DFT results

[DD-PBE0 on HSE06 geometries] magnesia, Ti–vacancy complex (TiMg–VO), charge -1, spin 3/2, about C4v symmetry, nucleus: Ti with 5 O at 2.23 to 2.36 Å, part of the defect and with the most spin (remark: transition-metal guests' couplings missed their lab check; the orbital term is left out, and may be large): A_dip(⁴⁷Ti) (A∥ = A_iso + 2A_dip) = 1.20 MHz
[r2SCAN] nickel disilicide in Fm-3m, one excess Ge atom, in a Si site, the original Si pushed off it (remark: the real crystal may never be dilute in its defects): Δr(Ge, nearest ideal Si site) = 0.20 Å
[PBEsol on HSE06 geometries] cubic yttria, oxygen–yttrium divacancy (VO–VY), net charge -2, electron spin 1/2, host Y site with 6 bonds to O averaging 2.28 Å, symmetry close to C1: combined contribution of all oxygen atoms to the net spin magnetisation = 0.31 electrons, combined contribution of all yttrium atoms to the net spin magnetisation = 0.69 electrons
[r2SCAN with half a core hole] amorphous In-Ga-Zn oxide (In:Ga:Zn = 2:1:3), O atom (neighbours Zn at 1.95 Å (which has 4 O), Zn at 1.96 Å (4 O), Ga at 1.98 Å (5 O), Zn at 2.09 Å (5 O)), defect-free, quenched sample 7, 1 eV broadening, energy scale calibrated to ZnO's measured peak (remark: not checked against measurements; a learned potential made the glass): absolute height of the 1st of 6 peaks in the oxygen K-edge absorption spectrum = 0.85 Mb, cross section at the 2nd of 6 maxima in the O K-edge NEXAFS = 0.88 Mb, maximum cross-section of the 3rd of 6 peaks in the O K-edge absorption spectrum = 0.86 Mb, maximum cross-section of the 4th of 6 peaks in the O K-edge absorption spectrum = 0.80 Mb, maximum cross-section of the 5th of 6 peaks in the O K-edge absorption spectrum = 0.80 Mb, maximum cross-section of the 6th of 6 peaks in the O K-edge absorption spectrum = 0.80 Mb